{"formula": "Cu₃Cr₉Se₁₆ (copper chromium selenide)", "sg": "R3m", "xc": "r2SCAN meta-GGA", "avg. Bader charge (Cu) [e]": 0.50, "avg. Bader charge (Cr) [e]": 1.23, "avg. Bader charge (Se) [e]": -0.79}
{"formula": "Sc4SnGeC", "sg": "Cmcm", "xc": "r2SCAN meta-GGA", "avg. Bader charge (Sc) [e]": 1.58, "avg. Bader charge (Sn) [e]": -2.02, "avg. Bader charge (Ge) [e]": -2.07, "avg. Bader charge (C) [e]": -2.24}